Computed values

compound, system, functional, remark, n-type Schottky barrier for P away from the electrode relative to P toward it [eV]
wurtzite Al0.86B0.14N(0001) capacitor with short-circuited Pt(111) electrodes, "8 cation planes thick, ordered alloy with zigzag chains of the rarer cation, fcc Pt strained to fit the film, abrupt single-domain model", PBEsol on r2SCAN+rVV10 geometries, the same calculation in r2SCAN+rVV10 missed its lab check; an electrode reconstructed; includes any change in the interface's bonding, 0.04
orthorhombic (Pca2_1) Hf0.5Zr0.5O2(001) ferroelectric capacitor with Ti-terminated TiN(111) electrodes at zero bias, "8 cation planes thick, ordered alloy, rock-salt TiN strained to fit the film, single domain, polarization counted from cubic fluorite, with Al in place of all the outermost cations and 1/2 O removed for each outermost cation at its top interface, at the top electrode", TASK on r2SCAN+rVV10 geometries, the same calculation in r2SCAN+rVV10 missed its lab check; an interface reacted; includes any change in the interface's bonding, 1.07